Simulation summary

1. CdS [P42/mnm, #136]: r²SCAN+rVV10 density ρ 4.57 g/cc, energy relative to the most stable decomposition products 47 meV/atom, E_coh 2.94 eV/atom [measured: CdS (P63mc): cohesive energy = 2.84 eV per atom (heats of formation); CdS (greenockite, P63mc): density = 4.8 g/cm³ (specific gravity of mineral)]
2. MgCuP [Pnma, #62]: r²SCAN+rVV10 density ρ 4.54 g/cc, energy relative to the most stable decomposition products -24 meV/atom, E_coh 3.68 eV/atom
3. GaAsO4 [P-421m, #113]: r2SCAN density ρ 6.09 g/cc, energy relative to the most stable decomposition products 41 meV/atom, E_coh 4.45 eV/atom [measured: GaAsO4 (hexagonal, P3121): density = 4.2 g/cm³ (calculated from X-ray cell)]
4. Zr5Ni2 [P63/mmc, #194]: r2SCAN density ρ 7.01 g/cc, energy relative to the most stable decomposition products 103 meV/atom, E_coh 5.55 eV/atom, DOS(EF) 1.18 per eV per atom